Calculated properties

Q: What does PET-MAD-S 1.6 (machine-learned potential) give for CsLaO2 (space group R-3m)?
A: The bulk modulus is 73 GPa.

Q: What does MACE-MPA-0 (machine-learned potential) give for NbCuB (space group P-62m)?
A: The bulk modulus is 214 GPa.

Q: What does PBEsol give for lithium rubidium sulfate (space group F-43m)?
A: The bulk modulus is 43 GPa.

Q: What does HSE06 give for ZrNbGa$_4$ (space group F-43m)?
A: The bulk modulus is 137 GPa.

Q: What does PET-OMat-S (machine-learned potential) give for Sc$_3$VP$_4$ (space group P3m1)?
A: The bulk modulus is 102 GPa.

Q: What does MACE-MPA-0 (machine-learned potential) give for CdZn$_3$Te$_3$Se (space group Pmm2)?
A: The bulk modulus is 43 GPa.

Task: estimate the MACE-MPA-0 (machine-learned potential) result for CsInO$_2$ (space group R-3m).
Answer: bulk modulus 79 GPa

Task: estimate the HSE06 result for Ni$_2$SnO$_4$ (space group Fd-3m) (remark: not the ground state).
Answer: bulk modulus 184 GPa

Task: estimate the r2SCAN result for Na$_2$CdZn$_3$AlGaSe$_8$ (space group P1).
Answer: bulk modulus 48 GPa

Task: estimate the PET-MAD-S 1.6 (machine-learned potential) result for LaCoPoO$_6$ (space group P312).
Answer: bulk modulus 137 GPa

Task: estimate the PET-OMat-S (machine-learned potential) result for LaTiAlGe2 (space group I-4m2).
Answer: bulk modulus 83 GPa

Task: estimate the HSE06 result for ZnY$_3$N (space group Pm-3m).
Answer: bulk modulus 86 GPa